| Compound | System | Theory | Remark | Lower limit of log10 of the uptake rate on W(110) over that on SiO2 (250 °C) | Upper limit of log10 of the uptake rate on W(110) over that on SiO2 (250 °C) |
|---|---|---|---|---|---|
| bare W(110) surface relative to amorphous SiO2 with 4.1 OH nm⁻² | initial uptake of dichlorobis(cyclopentadienyl)hafnium after the inhibitor acetic acid (100 Pa; a layer with a one-molecule gap in each cell wherever it stays), precursor at 10 Pa | transition-state theory on r2SCAN+rVV10 (no better than guessing on published processes) | this method missed its lab check on sticking probabilities; first steps on ideal surfaces, not a film's selectivity; one patch of a glass that a learned potential made; the limits are for a further step that takes 1 s or no time; the reference surface relaxed to a lower form; the slab has a lower form; this approach missed its lab check on selectivity; uptake on SiO2 may be too high; uptake on W(110) is rough | -15.0 | -12.5 |